[HSE06 hybrid DFT] a-Al₂O₃/a-InGaZn₄O₇ stack, Zn atom (bonded to 4 O at 1.90 to 2.03 Å; 2.9 Å from the defect's centre; 5.3 Å into the amorphous InGaZn4O7 from the other interface) at interstitial H (charge +1; 6.9 Å into the amorphous InGaZn4O7 from the interface) in a stack (remark: one small model of the interface; atoms move off their sites): ground-state IAO charge of Zn = 1.47 e
[HSE06 hybrid DFT] a-HfO₂/a-In₃GaZn₂O₈ stack, Zn atom (bonded to 4 O at 1.96 to 2.08 Å; 2.0 Å from the defect's centre; 0.1 Å into the amorphous In3GaZn2O8 from the interface) at an O vacancy (charge +2; 0.4 Å into the amorphous HfO2 from the interface) in a stack (remark: one small model of the interface; includes a wider rearrangement of the stack; atoms move off their sites): ground-state IAO charge of Zn = 1.52 e